Simulation summary

## GeSi7 (space group R3, #146), biaxial ε∥ = +1.6%, (0001) plane
Tersoff (force field) results
energy relative to the unstrained structure: 4.616 meV/atom
average in-plane stress (tensile positive): 2.459 GPa

## In2GeSiO7 (space group Cm, #8), biaxial ε∥ = +2%, (010) plane
SevenNet-l3i5 (machine-learned potential) results
energy relative to the unstrained structure: 6.048 meV/atom
average in-plane stress (tensile positive): 3.801 GPa

## CoAg3Cu2Sn6 (space group P-3m1, #164), under uniaxial strain of +2% in the [11-20] direction
PET-OMat-S (machine-learned potential) results
energy relative to the unstrained structure: 0.553 meV/atom
uniaxial stress (tension positive): 0.444 GPa

## TaWMo (space group Fmm2, #42), biaxial ε∥ = -0.8%, (001) plane
EAM (force field) results
energy relative to the unstrained structure: 2.912 meV/atom
average in-plane stress (tensile positive): -3.610 GPa

## Nb2Ru3Co3 (space group P-4m2), -1% uniaxial strain along [100]
PET-OMat-S (machine-learned potential) results
energy relative to the unstrained structure: 0.719 meV/atom
uniaxial stress (tension positive): -1.629 GPa

## zinc-blende InAs, biaxial ε∥ = +1%, (110) plane
SevenNet-l3i5 (machine-learned potential) results
energy relative to the unstrained structure: 1.593 meV/atom
average in-plane stress (tensile positive): 0.860 GPa

## SnCdSSe, sheet, +0.8% biaxial strain in its plane
PBEsol results
energy relative to the unstrained structure: 0.259 meV/atom
avg. in-plane σ2D (tension > 0): 0.231 N/m

## GeSi2N4 (space group Pm), -2.25% biaxial strain in the (010) plane, other dimensions held
PBE results
remark: doubtful
energy relative to the unstrained structure: 19.61 meV/atom